DFT results

## monoclinic P21/c ZrO$_{2}$ with 12.5% cation-site Gd doping and 3.12% of O sites vacant for charge compensation, in-plane cell vectors of the polar phase's (001) plane scaled by +2% biaxial strain, own orientation of lowest energy, one special quasi-random Zr$_{28}$Gd$_{4}$O$_{62}$ cell
r2SCAN+rVV10 results
Z*(Gd), mean: 4.00 e
Z*(Zr), mean: 5.24 e
Z*(O), mean: -2.62 e